NaBrO3 (space group P213) | r²SCANh (remark: of the electrons alone, at long wavelengths) | index of refraction (n) 1.61 | birefringence δ 0.000 [experimental value: refractive index = 1.6168 (cubic, at 589 nm)]
GaAs | r²SCAN+D4 | zone-center transverse-optic mode frequency ωTO 269 cm⁻¹ [experimental value: zone-centre TO phonon = 267 cm⁻¹ (298 K, neutron scattering)]